Simulation summary

We ran r²SCAN on CdTe (space group F-43m) (under [100] uniaxial compressive stress) and found that its separation of the cadmium–tellurium neighbours most extended by the load at 10% applied compressive strain is 2.830 Å, its separation of the cadmium–tellurium neighbours most extended by the load at 12% applied compressive strain is 2.830 Å, its separation of the cadmium–tellurium neighbours most extended by the load at 14% applied compressive strain is 2.832 Å, its separation of the cadmium–tellurium neighbours most extended by the load at 16% applied compressive strain is 2.833 Å, its separation of the cadmium–tellurium neighbours most extended by the load at 18% applied compressive strain is 2.835 Å and its separation of the cadmium–tellurium neighbours most extended by the load at 20% applied compressive strain is 2.838 Å.